| Crystal | Space group | Case | Functional | Strain energy per atom [meV atom⁻¹] | Uniaxial stress (+ tensile, − compressive) [GPa] |
|---|---|---|---|---|---|
| Zn4GeSiO8 | I-4 | +1% uniaxial strain along [110] | GGA-PBE | 0.445 | 1.179 |